Computed values

Cl_O in amorphous In-Ga-Zn-O (In:Ga:Zn = 4:2:3)
functional: HSE06 (relaxed in HSE06)
remark: a learned potential made the glass; not checked against measurements; some of its traps are shallow in r2SCAN, and may ionise in a larger cell
SD of the (+1/-1) CTL over sites: 0.13 eV

V_O filled by two H in amorphous In-Ga-O, In:Ga = 1:5
functional: DD-PBE0
remark: a learned potential made the glass; not checked against measurements
SD of the (+2/0) CTL over sites: 0.20 eV